Simulation summary

Compound  Symmetry  Theory  Atomic volume [Å³/atom]
Ti5NbC3N3  P3m1, no. 156  GFN1-xTB (tight binding)  9